First-principles data

Within r2SCAN+rVV10, rock salt AlN with Ca on 4.17% of the cation sites and Ta on 2.08% of the cation sites (stress-free, one quasi-random Al45Ca2TaN48 cell) is found to have a mean q_B(Al) of 2.54 e, a mean q_B(Ta) of 2.68 e, a mean q_B(Ca) of 1.36 e and a mean q_B(N) of -2.49 e. Within r2SCAN+rVV10, zinc-blende-type AlN alloyed with Yb at a cation fraction of 4.17% (stress-free, Al46Yb2N48 SQS supercell, one configuration) is found to have a mean q_B(Al) of 2.49 e, a mean q_B(Yb) of 1.89 e and a mean q_B(N) of -2.46 e. calcium and silicon co-doped AlN, hexagonal BN-like polymorph with planarity enforced, 25% and 25% of cation sites respectively (stress-free, Al24Ca12Si12N48 SQS supercell, one configuration) was studied in r2SCAN+rVV10, where its mean q_B(Al) equals 2.50 e, its mean q_B(Ca) equals 1.43 e, its mean q_B(Si) equals 3.08 e and its mean q_B(N) equals -2.37 e. orthorhombic Pca2_1 HfO2:Al (6.25% of cation sites) with compensating vacancies on 1.56% and additional uncompensated vacancies on 1.56% of the O sites (stress-free, Hf30Al2O62 SQS supercell, one configuration) was studied in r2SCAN+rVV10, where its mean q_B(Al) equals 2.59 e, its mean q_B(Hf) equals 2.69 e and its mean q_B(O) equals -1.38 e. wurtzite-type AlN containing Si at 6.25% of cation sites and charge-balancing cation vacancies at 2.08% of cation sites ((0001)-oriented film at 0% biaxial strain, single Al44Si3N48 special quasirandom structure) was studied in r2SCAN+rVV10, where its mean q_B(Al) equals 2.50 e, its mean q_B(Si) equals 3.16 e and its mean q_B(N) equals -2.49 e. Yb-doped layered hexagonal AlN (16.7% of cation sites, layers held flat) (stress-free, Al40Yb8N48 SQS supercell, one configuration) was studied in r2SCAN+rVV10, where its mean q_B(Al) equals 2.51 e, its mean q_B(Yb) equals 1.91 e and its mean q_B(N) equals -2.41 e. polar orthorhombic (Pca21) Hf0.5Zr0.5O2 with Al on 6.25% of the cation sites and compensating vacancies on 1.56% of the O sites (in-plane lattice fixed to the polar phase's (111) plane at -2% biaxial strain, most stable orientation of this phase, one Hf15Zr15Al2O63 special quasirandom structure) was studied in r2SCAN+rVV10 (remark: the best-oriented polar phase is strongly distorted), where its mean q_B(Al) equals 2.59 e, its mean q_B(Hf) equals 2.73 e, its mean q_B(Zr) equals 2.69 e and its mean q_B(O) equals -1.37 e. layered hexagonal AlN (constrained planar) with 8.33% of the cations replaced by In in complete columns along the c axis (unstrained Al44In4N48 supercell) was studied in r2SCAN+rVV10, where its mean q_B(Al) equals 2.52 e, its mean q_B(In) equals 1.68 e and its mean q_B(N) equals -2.45 e. zinc- and silicon-codoped wurtzite AlN, with 16.7% and 16.7% of cation sites occupied, respectively ((0001)-oriented film at 0% biaxial strain, single Al32Zn8Si8N48 special quasirandom structure) was studied in r2SCAN+rVV10, where its mean q_B(Al) equals 2.50 e, its mean q_B(Zn) equals 1.11 e, its mean q_B(Si) equals 3.15 e and its mean q_B(N) equals -2.38 e. Within r2SCAN+rVV10, wurtzite Al0.75Sc0.25N with Si on 18.8% of the cation sites and compensating vacancies on 6.25% of the cation sites (stress-free, one quasi-random Al24Sc12Si9N48 cell) is found to have a mean q_B(Al) of 2.50 e, a mean q_B(Si) of 3.15 e, a mean q_B(Sc) of 1.90 e and a mean q_B(N) of -2.31 e. wurtzite Al0.75Sc0.25N with Zn on 8.33% of the cation sites and Hf on 8.33% of the cation sites (stress-free, one quasi-random Al28Sc12Hf4Zn4N48 cell) was studied in r2SCAN+rVV10, where its mean q_B(Al) equals 2.49 e, its mean q_B(Hf) equals 2.32 e, its mean q_B(Sc) equals 1.89 e, its mean q_B(Zn) equals 1.09 e and its mean q_B(N) equals -2.21 e. Within r2SCAN+rVV10, Pca21-phase HfO2 doped with 6.25% Al and 6.25% Sc (cation-site basis) and containing 3.12% compensating O vacancies (O-site basis) (stress-free, Hf28Al2Sc2O62 SQS supercell, one configuration) is found to have a mean q_B(Al) of 2.59 e, a mean q_B(Hf) of 2.72 e, a mean q_B(Sc) of 2.13 e and a mean q_B(O) of -1.38 e. Within r2SCAN+rVV10, wurtzite Al0.75Sc0.25N with In on 16.7% of the cation sites (stress-free, one quasi-random Al28Sc12In8N48 cell) is found to have a mean q_B(Al) of 2.49 e, a mean q_B(In) of 1.54 e, a mean q_B(Sc) of 1.89 e and a mean q_B(N) of -2.18 e. zinc- and titanium-codoped wurtzite AlN, with 8.33% and 8.33% of cation sites occupied, respectively ((0001)-oriented film at -1% biaxial strain, single Al40Zn4Ti4N48 special quasirandom structure) was studied in r2SCAN+rVV10, where its mean q_B(Al) equals 2.50 e, its mean q_B(Zn) equals 1.10 e, its mean q_B(Ti) equals 2.04 e and its mean q_B(N) equals -2.35 e. Within r2SCAN+rVV10, wurtzite AlN with Hf on 6.25% of the cation sites and compensating vacancies on 2.08% of the cation sites ((0001) film at +1% biaxial strain, one quasi-random Al44Hf3N48 cell) is found to have a mean q_B(Al) of 2.50 e, a mean q_B(Hf) of 2.35 e and a mean q_B(N) of -2.44 e. Within r2SCAN+rVV10, magnesium and silicon co-doped AlN, hexagonal BN-like polymorph with planarity enforced, 25% and 25% of cation sites respectively (stress-free, Al24Mg12Si12N48 SQS supercell, one configuration) is found to have a mean q_B(Al) of 2.52 e, a mean q_B(Mg) of 1.71 e, a mean q_B(Si) of 3.14 e and a mean q_B(N) of -2.47 e.